{"compound": "amorphous SiO2 with 4.1 OH per nm², carrying the product of O-H* + Mo(NtBu)2(NMe2)2 → O-Mo(NtBu)2(NMe2)* + HNMe2", "system": "reaction Mo(NtBu)2(NMe2)* + H2 → MoH(NtBu)2* + HNMe2, 1.45 nm² cell, gas at 10 Pa", "method": "transition-state theory on r2SCAN+rVV10", "remark": "not checked against measurements; one patch of a glass that a learned potential made; the slab has a lower form", "log10 of the net rate per site in s⁻¹ at 150 °C, for this reaction in the absence of competing ones": -11.7, "log10 of the net rate per site in s⁻¹ at 250 °C, for this reaction in the absence of competing ones": -9.0, "log10 of the net rate per site in s⁻¹ at 350 °C, for this reaction in the absence of competing ones": -7.1, "log10 of the net rate per site in s⁻¹ at 450 °C, for this reaction in the absence of competing ones": -5.7}
{"compound": "bare ruthenium(0001)", "system": "reaction [C6H17NSi2]H* + Hf(NMe2)4 → [C6H17NSi2]Hf(NMe2)3* + HNMe2 (Hf(NMe2)4 = tetrakis(dimethylamido)hafnium) at a full inhibitor layer of hexamethyldisilazane (bound by SiMe3(NHSiMe3) → Si2C6H18N* + ½ H2; 1.9 per nm²), in-plane cell area 1.57 nm², pressure of the gas 10 Pa", "method": "transition-state theory on r2SCAN+rVV10", "remark": "not checked against measurements; other bonds change too; with estimated vibrations", "log10 of the net rate per site in s⁻¹ at 150 °C, for this reaction in the absence of competing ones": -1.2, "log10 of the net rate per site in s⁻¹ at 250 °C, for this reaction in the absence of competing ones": -2.2, "log10 of the net rate per site in s⁻¹ at 350 °C, for this reaction in the absence of competing ones": -2.9}
{"compound": "non-crystalline HfO₂ with 6.7 surface OH groups per square nanometer", "system": "reaction O-H* + HfCp2Me2 → O-Hf(C5H5)Me2* + CpH (HfCp2Me2 = bis(cyclopentadienyl)dimethylhafnium) at a full inhibitor layer of acetic acid (bound by AcOH + OH* → C2H3O2* + H2O; 6.7 per nm²), less one molecule per cell,, in-plane cell area 1.19 nm², pressure of the gas 10 Pa", "method": "transition-state theory on ωB97M-V//r2SCAN+rVV10", "remark": "not checked against measurements; a surface atom is drawn up, over an unknown barrier; from a constrained structure, not a true saddle; one patch of a glass that a learned potential made; with estimated vibrations", "log10 of the net rate per site in s⁻¹ at 150 °C, for this reaction in the absence of competing ones": -23.6, "log10 of the net rate per site in s⁻¹ at 250 °C, for this reaction in the absence of competing ones": -19.6, "log10 of the net rate per site in s⁻¹ at 350 °C, for this reaction in the absence of competing ones": -16.9}
{"compound": "amorphous Si₃N₄ with surface densities of 4.3 NH₂ and 4.3 NH per nm²", "system": "reaction N-H* + MoO2Cl2 → N-MoO2Cl* + HCl at a full inhibitor layer of HCOOH (bound by HCOOH + NH2* → CHO2* + NH3; 4.3 per nm²), in-plane cell area 1.16 nm², pressure of the gas 10 Pa", "method": "transition-state theory on rev-vdW-DF2//r2SCAN+rVV10", "remark": "not checked against measurements; an unconfirmed saddle; its edge-sharing tetrahedra may be unusually reactive; one patch of a glass that a learned potential made; the separated products may be too high; the slab has a lower form; with estimated vibrations", "log10 of the net rate per site in s⁻¹ at 250 °C, for this reaction in the absence of competing ones": -4.6, "log10 of the net rate per site in s⁻¹ at 400 °C, for this reaction in the absence of competing ones": -3.7, "log10 of the net rate per site in s⁻¹ at 550 °C, for this reaction in the absence of competing ones": -3.0}